DFT results

BaMgZn2Ge2 [C2/m]; r2SCAN; volume: 22.0 Å3/atom